Calculated properties

r2SCAN+rVV10 gives a surface Ga atom (bonded to 4 O; 2.0 Å below the surface's top heavy atom; one of 2 alike) of amorphous InGaZnO4 surface at a coverage of 6.9 OH per nm² (remark: one small patch, and a learned potential made the glass; the surface is metastable, as it has a lower form) a shortest Ga–O bond of 1.82 Å and a longest Ga–O bond length of 1.85 Å.